Within DFT-r2SCAN, Na3NbS4 [Fdd2] is found to have a calculated E_g (direct) of 2.57 eV.

BaPaO3 [Pm-3m] was studied in DFT-HSE06, where its calculated E_g (direct) equals 1.46 eV.

Within DFT-HSE06, K2BaPuF8 [I-4m2] is found to have a calculated E_g (direct) of 3.95 eV.

Within DFT-HSE06, CoMgGd2O6 [R-3] is found to have a calculated E_g (direct) of 2.75 eV.

Within DFT-HSE06, Ta2Ag2O3F6 [P212121] is found to have a calculated E_g (direct) of 4.83 eV, a calculated band-gap energy (incl. SOC) of 4.64 eV and a calculated direct gap E_g,dir with spin-orbit coupling included of 4.66 eV.

Within DFT-HSE06, MoTeSe [R3m] is found to have a calculated E_g (direct) of 1.68 eV, a calculated band-gap energy (incl. SOC) of 1.13 eV and a calculated direct gap E_g,dir with spin-orbit coupling included of 1.49 eV.

Within r2SCAN+rVV10, CdNaCsCl4 [P21/m] is found to have a calculated E_g (direct) of 4.42 eV.

Within r2SCAN+rVV10, KMnPSe5 [C2/m] is found to have a calculated E_g (direct) of 0.36 eV.

C4H7N5O2 [P21/c] was studied in DFT-HSE06, where its calculated E_g (direct) equals 5.03 eV and its calculated band-gap energy (incl. SOC) equals 5.02 eV.

Within r2SCAN+rVV10, C24H34N4O6 [P-1] is found to have a calculated E_g (direct) of 3.57 eV.

K2VSe2S [P-1] was studied in DFT-HSE06, where its calculated E_g (direct) equals 2.12 eV and its calculated band-gap energy (incl. SOC) equals 2.00 eV.

ZrSc3K3Se8 [R-3m] was studied in r2SCAN+rVV10, where its calculated E_g (direct) equals 1.35 eV.

Within DFT-HSE06, AgAsSeS [Pm] is found to have a calculated E_g (direct) of 0.19 eV, a calculated band-gap energy (incl. SOC) of 0.15 eV and a calculated direct gap E_g,dir with spin-orbit coupling included of 0.15 eV.

Within r2SCAN+rVV10, iodotrifluoromethane [Cmce] is found to have a calculated E_g (direct) of 3.85 eV and a calculated band-gap energy (incl. SOC) of 3.53 eV.

K2HfSi3O9 [P63/m] was studied in DFT-r2SCAN, where its calculated E_g (direct) equals 5.78 eV and its calculated band-gap energy (incl. SOC) equals 5.61 eV.

Within DFT-HSE06, Lu4Sr3O9 [R32] is found to have a calculated E_g (direct) of 4.71 eV, a calculated band-gap energy (incl. SOC) of 4.67 eV and a calculated direct gap E_g,dir with spin-orbit coupling included of 4.67 eV.

IrMn2S6 [P-1] was studied in r2SCAN+rVV10, where its calculated E_g (direct) equals 0.22 eV and its calculated band-gap energy (incl. SOC) equals 0.18 eV.

Within DFT-HSE06, RhCuS2 [R-3m] is found to have a calculated E_g (direct) of 2.23 eV and a calculated band-gap energy (incl. SOC) of 1.65 eV.

Within DFT-HSE06, PaFrAs2 [R-3m] is found to have a calculated E_g (direct) of 1.87 eV, a calculated band-gap energy (incl. SOC) of 1.77 eV and a calculated direct gap E_g,dir with spin-orbit coupling included of 1.85 eV.

Within r2SCAN+U+rVV10, FeGeF4 [C2/c] is found to have a calculated E_g (direct) of 3.01 eV.

IrPCl2 [P3m1] was studied in DFT-HSE06, where its calculated E_g (direct) equals 3.74 eV, its calculated band-gap energy (incl. SOC) equals 3.09 eV and its calculated direct gap E_g,dir with spin-orbit coupling included equals 3.30 eV.

Within DFT-HSE06, PuLiO2 [P21/c] is found to have a calculated E_g (direct) of 2.35 eV.

Ga2RaBr8 [C2/m] was studied in r2SCAN+rVV10, where its calculated E_g (direct) equals 3.55 eV and its calculated band-gap energy (incl. SOC) equals 3.46 eV.

Fr5H3Br2 [C2/m] was studied in DFT-HSE06, where its calculated E_g (direct) equals 3.62 eV, its calculated band-gap energy (incl. SOC) equals 3.42 eV and its calculated direct gap E_g,dir with spin-orbit coupling included equals 3.60 eV.

Within DFT-HSE06, MoBe2CsF8 [R-3] is found to have a calculated E_g (direct) of 5.36 eV.

BiLiF4 [I41/a] was studied in DFT-HSE06, where its calculated E_g (direct) equals 6.53 eV, its calculated band-gap energy (incl. SOC) equals 5.41 eV and its calculated direct gap E_g,dir with spin-orbit coupling included equals 5.65 eV.

Within DFT-HSE06, W3CrO12 [P1] is found to have a calculated E_g (direct) of 3.00 eV, a calculated band-gap energy (incl. SOC) of 2.98 eV and a calculated direct gap E_g,dir with spin-orbit coupling included of 2.98 eV.

CsMnCrC6N6 [F-43m] was studied in DFT-HSE06, where its calculated E_g (direct) equals 3.16 eV.

Within DFT-HSE06, PbTl2Te2 [R-3m] is found to have a calculated E_g (direct) of 1.01 eV, a calculated band-gap energy (incl. SOC) of 0.23 eV and a calculated direct gap E_g,dir with spin-orbit coupling included of 0.23 eV.

Within DFT-HSE06, ZnGaON [Pca21] is found to have a calculated E_g (direct) of 2.68 eV and a calculated band-gap energy (incl. SOC) of 2.68 eV.

Mo4Eu2O15 [P-1] was studied in DFT-HSE06, where its calculated E_g (direct) equals 2.87 eV.

Cd2Li2CsF7 [Imm2] was studied in DFT-r2SCAN, where its calculated E_g (direct) equals 5.56 eV.